Calculated properties

Q: What does rev-vdW-DF2 give for solid Ir(C5Me5)(cod) (molecular crystal, space group P21/c, 4 formula units per primitive cell, hypothetical packing copied from the Co analogue)?
A: The mean Ir-C bond length is 2.196 Å, the shortest intermolecular C-H contact is 2.61 Å, the shortest intermolecular H-H contact is 2.14 Å and the shortest intermolecular C-C contact is 3.38 Å.